Computed values

ordered In₀.₂₅Al₀.₇₅P (Amm2, No. 38), under an applied pressure of 6 GPa; DSH; calculated band gap 2.03 eV
Ru₅Cu₃ (P-6m2, No. 187); r2SCAN meta-GGA; crystal density 11.13 g/cm³; mean NN distance 2.571 Å; lattice parameter a 2.674 Å; c-axis lattice parameter 16.76 Å; average nearest-neighbor distance at the 12-coordinate Cu site 2.618 Å
TiV₂CN₂ (P-3m1, No. 164); HSE06 hybrid DFT; lowest optical phonon frequency at Γ (imaginary shown as negative) 164.8 cm⁻¹
Ti2PtS2Se4 (P3m1); r2SCAN+rVV10 (remark: without LO-TO splitting); highest-frequency Γ mode without LO–TO splitting 347 cm⁻¹
Cs2AlCl5 (P4/mmm); PET-MAD-S 1.6 (machine-learned potential) (remark: without LO-TO splitting); highest-frequency Γ mode without LO–TO splitting 377 cm⁻¹
CuInSTe (I2₁2₁2₁, No. 24); r2SCAN meta-GGA; lowest optical phonon frequency at Γ (imaginary shown as negative) 58.00 cm⁻¹
BaCa₂P₂ (P-3m1, No. 164), +3% [11-20] uniaxial strain, lateral dimensions fixed; MS-PBEl; calculated lowest direct bandgap 1.934 eV
ordered BaS₀.₂₅Se₀.₇₅ (P4/mmm, No. 123); r2SCAN meta-GGA; hole eff. mass (directional harmonic avg.) 0.564 m_0; Hill shear modulus 23.57 GPa; E_VRH 59.12 GPa; elastic constant C11 69.63 GPa; elastic constant C12 35.68 GPa
SnPtS₃Te (Cm, No. 8); HSE06+D3(BJ); calculated band gap 0.55 eV
CoNiCuAl₃ (P3m1, No. 156); GGA-PBEsol; elastic constant C33 317.8 GPa; elastic constant C44 65.49 GPa; intraband plasma frequency ω_p (isotropic average) 4.971 eV; in-plane Drude plasma frequency 5.121 eV; ω_p ∥ c 4.656 eV; product of resistivity and electron mean free path, averaged over directions 11.56 10⁻¹⁶ Ω m²
PtSnSeS2 (C2/m); AK13; average ε_∞ 6.456; zero-frequency electronic refractive index (directional average) 2.541
ScIrRhGa (F-43m), on the lattice of ScIrCoGa; r2SCAN meta-GGA; lowest optical phonon frequency at Γ (imaginary shown as negative) 185.4 cm⁻¹